Calculated properties

Nb₃Co₂NiSi₃ in P3m1, no. 156 was studied in DFT (LDA), where its density of states within about 0.2 eV of the Fermi level equals 0.449 states/eV per atom.
Within DFT (LDA), ordered Sn₀.₄Ge₀.₃Si₀.₃ in Imm2, no. 44 (ε_biax = -1.5% in the (001) plane) is found to have a density of states within about 0.2 eV of the Fermi level of 0.043 states/eV per atom, an energy relative to the unstrained cell of 4.238 meV/atom and a mean in-plane stress, positive in tension of -1.808 GPa.
Within DFT-PBEsol, Ba₄Rh₂AuZn in P-6m2, no. 187 is found to have a density of states within about 0.2 eV of the Fermi level of 0.841 states/eV per atom.
Within DFT (LDA), Nb₂CoRu₃ in Cmmm, no. 65 is found to have a density of states within about 0.2 eV of the Fermi level of 0.948 states/eV per atom.
MnRh₂In in P4/mmm, no. 123 (ε_biax = +2% in the (001) plane) was studied in AM05, where its density of states within about 0.2 eV of the Fermi level equals 0.721 states/eV per atom, its mean Fermi velocity equals 2.449 10⁵ m/s, its spin polarisation near the Fermi level equals 62.65 % and its largest spin moment on one atom equals 3.686 μB.
Within SCAN, TaB3 in R-3m is found to have a density of states within about 0.2 eV of the Fermi level of 0.079 states/eV per atom.
Within vdW-DF-cx, Nb₅Te₂ in I4/mmm, no. 139 (ε_biax = +1% in the (001) plane) is found to have a density of states within about 0.2 eV of the Fermi level of 0.850 states/eV per atom.
Within N12-SX, Hf₂Zr₂Al₃ in P6/mmm, no. 191 (+2% (0001) biaxial strain, out-of-plane dimension fixed) is found to have a density of states within about 0.2 eV of the Fermi level of 0.289 states/eV per atom.
Within mBEEF, MgInB₄ in P6/mmm, no. 191 is found to have a density of states within about 0.2 eV of the Fermi level of 0.154 states/eV per atom.
Within optB88-vdW, V₂Ir in Fd-3m, no. 227 (at the lattice parameters of Cr₂Ir) is found to have a density of states within about 0.2 eV of the Fermi level of 0.441 states/eV per atom.
Within BEEF-vdW, hexagonal Pt₂Si is found to have a density of states within about 0.2 eV of the Fermi level of 0.220 states/eV per atom.
Within DFT-HSE06, Mo₃Al in Fm-3m, no. 225 (at the lattice parameters of Fe₃Al) is found to have a density of states within about 0.2 eV of the Fermi level of 0.384 states/eV per atom and a mean Fermi velocity of 7.709 10⁵ m/s.